DFT results

compound	case	functional	remark	highest occupied level of the slab's upper half (relative to vacuum) [eV]	lowest unoccupied level of the slab's upper half (relative to vacuum) [eV]
initially bare anatase TiO2(101), after replacing 2.6 O per nm² by S	A = 1.16 nm² per surface cell	r2SCAN+rVV10	-	-6.89	-5.42
a rearranged form of amorphous SiO2 with free OH, after adsorbing 4.1 HF per nm²	1.45 nm² cell	HSE06//r2SCAN+rVV10	a rebuilt layer, which a real surface needn't reach; one patch of a glass that a learned potential made	-9.50	-1.94
(10-10)-oriented β-phase Si3N4 with 3 F in place of each of 2.3 N atoms per nm² of its originally bare surface	A = 1.32 nm² per surface cell	r2SCAN+rVV10	a rebuilt layer, which a real surface needn't reach	-7.39	-2.94
previously adsorbate-free (-111) face of monoclinic-phase HfO2 in which 6.9 oxygen atoms per nm² have been exchanged for sulfur	A = 1.31 nm² per surface cell	HSE06//r2SCAN+rVV10	a rebuilt layer, which a real surface needn't reach	-7.49	-3.77
GaN(0001) (initially 0.75 ML OH + 0.25 ML H2O filling the Ga top sites) with 5.7 Cl atoms per nm² in place of OH	A = 1.05 nm² per surface cell	HSE06//r2SCAN+rVV10	a rebuilt layer, which a real surface needn't reach; the polar slab has an unscreened field; the starting surface has a lower form	-7.69	-3.73
Cl-substituted hydroxylated β-Ga2O3(010) (5.8 OH/nm² replaced, out of 5.8 terminal and 5.8 bridging OH/nm²)	A = 1.37 nm² per surface cell	r2SCAN+rVV10	-	-7.95	-4.76
initially bare amorphous InGaZnO4, after replacing 0.9 O per nm² by 2 F each	1.16 nm² cell	r2SCAN+rVV10	one patch of a glass that a learned potential made	-6.89	-4.95
initially bare InP(110), after adsorbing 2.0 HF per nm²	1.47 nm² cell	HSE06//r2SCAN+rVV10	a rebuilt layer, which a real surface needn't reach; r2SCAN+rVV10 missed its lab check on level shifts	-5.49	-3.61
HF-covered GaAs(110) (6.7 HF/nm², initially bare)	A = 1.35 nm² per surface cell	r2SCAN+rVV10	this method missed its lab check on level shifts	-6.71	-5.14
hydroxylated bixbyite In2O3(111) (3.4 bridging OH/nm²) after adsorption of 0.6 HCl/nm²	A = 1.78 nm² per surface cell	r2SCAN+rVV10	a rebuilt layer, which a real surface needn't reach	-6.10	-4.33
bare a-Al2O3	A = 1.11 nm² per surface cell	r2SCAN+rVV10	one patch of a glass that a learned potential made	-7.21	-2.87
Si0.5Ge0.5(100)-(2×1), with one H on each dimer atom, after adsorbing 0.8 O per nm²	1.23 nm² cell	r2SCAN+rVV10	a rebuilt layer, which a real surface needn't reach; one random arrangement of the alloy; this method missed its lab check on level shifts	-5.12	-3.53
HF-covered MgO(100) (2.8 HF/nm², initially bare)	A = 1.41 nm² per surface cell	HSE06//r2SCAN+rVV10	a rebuilt layer, which a real surface needn't reach	-6.83	-1.29
bixbyite-type Y2O3(111) with 6.2 HF per nm² adsorbed on the clean surface	A = 1.94 nm² per surface cell	r2SCAN+rVV10	a rebuilt layer, which a real surface needn't reach	-5.42	-1.06
AlN(10-10), with one OH on each top Al and one H on each top N, after replacing 4.3 OH per nm² by F	0.93 nm² cell	r2SCAN+rVV10	the starting surface has a lower form	-7.92	-2.79